First-principles data

- cubic BaCaTi2O6 (Fm-3m): GGA-PBEsol computed smallest direct gap 1.856 eV
- Zr2FeBiTe2 (P-4m2), +3% biaxial strain in the (001) plane: GGA-PBEsol density of states within about 0.2 eV of the Fermi level 0.789 states/eV per atom, spin polarisation near the Fermi level -26.19 %, largest spin moment on one atom 2.511 μB, mean in-plane stress, positive in tension 4.045 GPa
- ZrSnS3Se (P3m1): r2SCAN+D3(BJ) volume 23.6 Å³ per atom
- tetragonal ScInN2 (P4/mmm), -3% uniaxial strain along [110]: r²SCAN computed band gap 1.07 eV
- Sr2HfSnO6 (C2/m): TPSS mean electron effective mass 0.38 electron masses
- tetragonal Pb2HfTiO6 (I4/m): GGA-PBE (remark: doubtful) mean electron effective mass 0.90 electron masses
- tetragonal MnFePtNi5 (P4/mmm): GGA-PBEsol volume 11.4 Å³ per atom
- rocksalt SnAs (Fm-3m), at 3 GPa: PBE+D3(BJ) volume 22.5 Å³ per atom